First-principles data

## single Fe adatom on bare CoSi2(111), ending in a Si-Co-Si trilayer
r2SCAN+rVV10 results
distance to the nearest Si atom (at its lowest site): 2.35 Å
height above the clean surface's outermost atom (at its lowest site): 0.72 Å
Bader charge (at its lowest site): 0.36 e
magnitude of its Hirshfeld spin moment (at its lowest site): 2.86 μB